monoclinic HfO<sub>2</sub>, Sc<sub>Hf</sub>–Sc<sub>Hf</sub> complex, charge -1, spin 1/2, about C1 symmetry, nucleus: Sc with 7 O at 2.06 to 2.33 Å, part of the defect, 2.17 Å from the atom with the most spin
functional: hybrid DFT (HSE06)
remark: not checked against measurements; this charge is never the stable one
⁴⁵Sc quadrupolar coupling constant C<sub>Q</sub>: -11.3 MHz
EFG asymmetry (V<sub>xx</sub> − V<sub>yy</sub>)/V<sub>zz</sub>: 0.13

BeO (space group P6<sub>3</sub>mc), hexagonal wurtzite, tensile loading parallel to [2-1-10], cell otherwise free to deform
functional: DFT (r2SCAN)
transverse strain ε_[0001] under an applied tensile strain of 15%: -2.3 %
transverse strain ε_[0001] under an applied tensile strain of 17.5%: -2.7 %
transverse strain ε_[0001] under an applied tensile strain of 20%: -3.2 %

cubic diamond (C), Sb<sub>C</sub> defect, charge 0, spin 1/2, about C3v symmetry, nucleus: C with 4 C at 1.52 to 1.57 Å, 2.58 Å from the atom with the most spin, mean of 3 alike
functional: PBEsol on HSE06 geometries
remark: the cell is far too small for this state
isotropic ¹³C hyperfine coupling constant: 33.1 MHz
axial component b of the carbon-13 hyperfine tensor (A∥ = a + 2b): -0.09 MHz
spin-up minus spin-down electron count in the atom's Voronoi cell: 0.015 electrons

bare rutile GeO2(110), ordered monolayer of the alcohol C18H38O (R-OH → RO* + H*, R = octadecyl, H* on a surface anion), 3.74 molecules per nm², 2 per cell
functional: rev-vdW-DF2
remark: not checked against measurements; sensitive to the slab's thickness; protons moved, so the layer isn't quite the equation's product
grafting energy per molecule from the vapour onto the ungrafted surface (favourable when negative): -2.90 eV
energy change per unit area on reaction of the gas with the uncoated surface (negative if energy is released): -10.8 eV/nm²

cubic rocksalt (B1) AlN with lithium and tantalum substituting 12.5% and 12.5% of the cations, respectively, cell and ions relaxed to zero stress, single Al<sub>36</sub>Li<sub>6</sub>Ta<sub>6</sub>N<sub>48</sub> SQS cell
functional: HSE06 on r2SCAN+rVV10 geometries
remark: the same calculation in r2SCAN+rVV10 missed its lab check
energy relative to the wurtzite phase: 2.1 meV per formula unit

first transition state in the aqueous cleavage of the W-N bond of WO<sub>2</sub>(OH)-NHWO<sub>2</sub>OH (a cluster model of the oxidised surface of a nitride of W) by HCl, 3 further explicit waters, etchant at 1 mol/L, its parts already together, a path on which the metal first binds the new group; at this point: W-Cl forms
functional: ωB97M-V/SMD//B3LYP-D4
Wiberg index of the scissile W–N bond to the leaving group: 0.51
intrinsic atomic orbital (IAO) charge on the W center: 2.04 e
IAO charge on the leaving N: -0.93 e
Wiberg index for the partially formed W-Cl bond: 0.05

β-Si<sub>3</sub>N<sub>4</sub>(0001):F,NH (6.0 and 6.0 nm⁻²), surface F atom (bonded to Si, and to Al of the adsorbate; level with the adsorbate-free surface's top heavy atom) beside intact adsorbed AlMe2Cl, surface coverage 0.67 nm⁻²
functional: r2SCAN ΔSCF on r2SCAN+rVV10 geometries
remark: its lab check passed, but had no case like this
binding energy E<sub>b</sub> of the fluorine 1s level with respect to the vacuum level of the surface without adsorbates (calibrated to one measured line): 693.00 eV

the gas-phase silylation MoI4 + SiHCl3 → Mo(SiCl3)I3 + HI
functional: ωB97X-D3(BJ)
length of the first reactant's molybdenum–iodine bond undergoing reaction: 2.53 Å
MBO(Mo–I) for the reacting bond in the first reactant: 1.28
Hirshfeld charge q_Mo in reactant 1: 0.34 e
d(H–Si) of the reacting bond in the second reactant: 1.47 Å
H-Si Mayer BO (reacting bond, reactant 2): 0.94